Simulation summary

PET-OMat-S (machine-learned potential) run on BaAuZn₂Si in I4mm, tetragonal, (100) surface, t_film = 6.6 Å finished: γ_surf = 0.65 J m⁻²
DFT-HSE06 run on Co₃Ni in Pmmn, orthorhombic, (100) surface, t_film = 7.9 Å (remark: doubtful: it includes the strain energy of another functional's geometry) finished: γ_surf = 1.58 J m⁻²
DFT-HSE06 run on In₅PAs₄ in I4/mmm, tetragonal, (100) surface, t_film = 4.0 Å (remark: doubtful: it includes the strain energy of another functional's geometry) finished: γ_surf = 0.40 J m⁻²
TM run on RbBiF₆ in R3̄, rhombohedral, (112̄0) surface, t_film = 7.8 Å (remark: doubtful: it includes the strain energy of another functional's geometry) finished: γ_surf = 0.16 J m⁻²
DFT-HSE06 run on TaMo8 in I4/mmm, (110) surface, 6.7 Å film (remark: doubtful: it includes the strain energy of another functional's geometry) finished: γ_surf = 3.41 J m⁻²
MACE-MPA-0 (machine-learned potential) run on MoCo₂Pt in I4̄m2, tetragonal, (100) surface, t_film = 7.3 Å finished: γ_surf = 2.50 J m⁻²
DFT-r2SCAN run on KO in Cmce, (110) surface, 4.8 Å film finished: γ_surf = 0.39 J m⁻²
DFT-r2SCAN run on Mg₄Pt₂Ga₃ in C2/m, monoclinic, (001) surface, t_film = 10.9 Å finished: γ_surf = 1.04 J m⁻²
r²SCAN+SOC run on NaBaHgBi in F4̄3m, cubic, (110) surface, t_film = 5.7 Å (remark: doubtful: it includes the strain energy of another functional's geometry) finished: γ_surf = 0.38 J m⁻²
DFT-PBEsol run on MgSc4AgZn2 in R-3m, (11-20) surface, 7.2 Å film finished: γ_surf = 1.33 J m⁻²
HISS run on Hg2Zn2S3Te in P3m1, (11-20) surface, 6.1 Å film (remark: doubtful: it includes the strain energy of another functional's geometry) finished: γ_surf = 0.18 J m⁻²
SevenNet-0 (machine-learned potential) run on Zr₂O in P4₂/mnm, tetragonal, (001) surface, t_film = 9.8 Å finished: γ_surf = 1.42 J m⁻²
DFT-HSE06 run on VRu₃Ge₂ in P4/mmm, tetragonal, (101) surface, t_film = 8.5 Å (remark: doubtful: it includes the strain energy of another functional's geometry) finished: γ_surf = 2.50 J m⁻²
HISS run on RbCl₂ in I4/mmm, tetragonal, (100) surface, t_film = 11.2 Å (remark: doubtful: it includes the strain energy of another functional's geometry) finished: γ_surf = 0.25 J m⁻²
DFT-HSE06 run on Ge2Sb2SeTe4 in Cm, (010) surface, 5.9 Å film (remark: doubtful: it includes the strain energy of another functional's geometry) finished: γ_surf = 0.03 J m⁻²
DFT-r2SCAN run on Pt₂PdSn₆ in P3̄m1, trigonal, (101̄0) surface, t_film = 11.8 Å (remark: doubtful: it includes the strain energy of another functional's geometry) finished: γ_surf = 0.76 J m⁻²
SevenNet-0 (machine-learned potential) run on TiNiSi in P-62m, (10-10) surface, 5.2 Å film finished: γ_surf = 2.45 J m⁻²
vdW-DF3-opt2 run on NaYSSe in R3m, (11-20) surface, 8.0 Å film (remark: doubtful: it includes the strain energy of another functional's geometry) finished: γ_surf = 0.88 J m⁻²
DFT-PBEsol run on Sr₂NiO₃Cl in P4/nmm, tetragonal, (100) surface, t_film = 5.7 Å finished: γ_surf = 0.92 J m⁻²
DFT-r2SCAN run on Co4PtAl5 in P4/mmm, (110) surface, 7.9 Å film (remark: doubtful) finished: γ_surf = 2.05 J m⁻²
DFT-r2SCAN run on YbPb in P4/mmm, tetragonal, (110) surface, t_film = 7.5 Å finished: γ_surf = 0.63 J m⁻²
DFT-r2SCAN run on Ga3AlSeTe5 in Cm, (010) surface, 4.1 Å film finished: γ_surf = 0.26 J m⁻²
vdW-DF run on VNbO₄ in P4̄2₁m, tetragonal, (100) surface, t_film = 4.7 Å (remark: doubtful: it includes the strain energy of another functional's geometry) finished: γ_surf = 1.05 J m⁻²
PET-OMat-S (machine-learned potential) run on U₂Co₂Al in P4/mbm, tetragonal, (100) surface, t_film = 14.0 Å finished: γ_surf = 1.92 J m⁻²
HSEsol run on HfRuPdGa in I4̄m2, tetragonal, (100) surface, t_film = 6.3 Å (remark: doubtful: it includes the strain energy of another functional's geometry) finished: γ_surf = 2.33 J m⁻²
DFT-r2SCAN run on BaSrAgBi in F-43m, (110) surface, 11.5 Å film finished: γ_surf = 0.49 J m⁻²
PET-OMat-S (machine-learned potential) run on Ca₄Mg in I4/m, tetragonal, (110) surface, t_film = 13.6 Å finished: γ_surf = 0.37 J m⁻²
DFT-HSE06 run on HfTiNbPd in P4mm, (110) surface, 4.6 Å film (remark: doubtful: it includes the strain energy of another functional's geometry) finished: γ_surf = 1.89 J m⁻²
WC run on KScTi₂O₆ in C2/c, monoclinic, (001) surface, t_film = 5.9 Å (remark: doubtful: it includes the strain energy of another functional's geometry) finished: γ_surf = 0.49 J m⁻²
DFT-PBEsol run on WVO₄ in I4₁md, tetragonal, (110) surface, t_film = 9.4 Å finished: γ_surf = 1.17 J m⁻²
DFT-PBEsol run on FrSeO₂F in P2₁/m, monoclinic, (010) surface, t_film = 13.2 Å finished: γ_surf = 0.18 J m⁻²
r²SCAN-L run on BaSrF₂ in R3̄m, rhombohedral, (112̄0) surface, t_film = 11.0 Å (remark: doubtful: it includes the strain energy of another functional's geometry) finished: γ_surf = 0.42 J m⁻²